r2SCAN+rVV10 gives SrCuNiF6 (C2) a maximum local spin moment of 1.755 μB.